SrHfO3 in Pnma by DFT-PBE => energy relative to the I4/mcm structure -5.93 meV/atom
fluorite-type CuAl2 by LDA (VWN) (remark: doubtful: it includes the strain energy of another functional's geometry) => energy relative to the I4/mcm structure -24.94 meV/atom